Calculated properties

With r2SCAN meta-GGA, we obtain for Cᵢ in ordered In₀.₂₅Al₀.₇₅P [#215] (ordered alloy) a carbon Bader net charge at a total defect charge of +2 of -1.97 e, a carbon Bader net charge at a total defect charge of +1 of -2.03 e, a carbon Bader net charge at a total defect charge of 0 of -2.32 e and a carbon Bader net charge at a total defect charge of -1 of -2.12 e.